Computed values

Formula & Space group & System & Functional & Remark & Specific surface energy [J m⁻²] \\
\hline
HfTi$_2$Si$_2$ (hafnium titanium silicide) & P4/mbm & (101) surface plane, 6.0-Å-thick slab & DFT-r2SCAN & - & 2.44 \\
Rh$_2$Cu$_2$Zn$_3$ intermetallic & R$\bar{3}$m & (0001) surface plane, 12.0-Å-thick slab & MACE-MPA-0 (machine-learned potential) & - & 1.29 \\
HfNb$_4$N$_5$ (hafnium niobium nitride) & I4/m & (100) surface plane, 7.0-Å-thick slab & DFT-HSE06 & doubtful: it includes the strain energy of another functional's geometry & 1.93 \\
Ir$_4$Ni intermetallic & R$\bar{3}$m & (0001) surface plane, 10.7-Å-thick slab & DFT-r2SCAN & - & 2.65 \\
Pt$_2$Pd$_4$In intermetallic & C2/m & (001) surface plane, 12.5-Å-thick slab & PET-MAD-S 1.6 (machine-learned potential) & - & 2.15 \\
TiCoNi$_2$Al$_2$ intermetallic & Cmmm & (010) surface plane, 18.6-Å-thick slab & DFT-PBEsol & - & 1.59 \\
Ti$_2$Ge (titanium germanide) & P4/nmm & (101) surface plane, 9.7-Å-thick slab & optB88-vdW & doubtful: it includes the strain energy of another functional's geometry & 2.38 \\
Ca$_2$Pd$_3$Sb (calcium palladium antimonide) & P6$_3$/mmc & (10$\bar{1}$0) surface plane, 14.5-Å-thick slab & DFT (LDA) & doubtful: it includes the strain energy of another functional's geometry & 1.32 \\
Ca$_2$Mg$_4$Zn intermetallic & R$\bar{3}$m & (0001) surface plane, 22.2-Å-thick slab & DFT-HSE06 & doubtful: it includes the strain energy of another functional's geometry & 0.61 \\
LaAg$_3$Sb$_2$ (lanthanum silver antimonide) & P$\bar{3}$m1 & (10$\bar{1}$0) surface plane, 4.0-Å-thick slab & DFT-r2SCAN & - & 0.90 \\
CaZn intermetallic & R$\bar{3}$m & (11$\bar{2}$0) surface plane, 8.7-Å-thick slab & PET-OMat-S (machine-learned potential) & - & 0.57 \\
Ta$_2$MoFe intermetallic & Fm$\bar{3}$m & (110) surface plane, 8.8-Å-thick slab & DFT-PBEsol & - & 3.00 \\